Calculated properties

compound & space group & functional & formation enthalpy [eV/atom] \\
\hline
MgAg$_{2}$SiTeS$_{3}$ & Cm & PET-MAD-S 1.6+D3(BJ) (machine-learned potential) & -0.68 \\